Calculated properties

When a surface Si atom (bonded to 3 Si, and to Cl of the adsorbate; 0.4 Å below the adsorbate-free surface's top heavy atom; one of 2 alike) beside intact adsorbed AlMeCl2 on clean Si(100)-p(2×2) with buckled dimers (coverage 0.85 × 10¹⁴ cm⁻²) is calculated with PBEsol ΔSCF on r2SCAN+rVV10 geometries (remark: its lab check passed, but had no case like this; at best metastable, as a reacted form is lower), the core-level Si 2p3/2 binding energy (from the vacuum level of the adsorbate-free surface, calibrated to one measured line) is 105.11 eV and the core-level Si 2p3/2 binding-energy shift (relative to the substrate's own line) is 0.77 eV.

We ran PBEsol ΔSCF on r2SCAN+rVV10 geometries on a Si atom (in a molecule with no bond to the surface; bonded to 3 O and C) of intact adsorbed SiPh(OMe)3 on amorphous SiO2 with 4.1 OH per nm² (coverage 0.69 per nm²) (remark: its lab check passed, but had no case like this; one small patch, and a learned potential made the glass; the surface is metastable, as it has a lower form) and found that its core-level Si 2p3/2 binding energy (from the vacuum level of the adsorbate-free surface, calibrated to one measured line) is 107.37 eV and its core-level Si 2p3/2 binding-energy shift (relative to the substrate's own line) is -1.21 eV.